Simulation summary

[PBE0-D3(BJ)] gaseous GaF3(thf), thf: tetrahydrofuran: minimum Ga-F distance from the central atom to a ligand = 1.740 Å, r_max(Ga–F), central atom to ligand = 1.750 Å, Ga-O internuclear separation (center-ligand) = 1.978 Å, IAO atomic charge at the Ga centre = 1.48 e, Bader charge of the central Ga atom = 2.10 e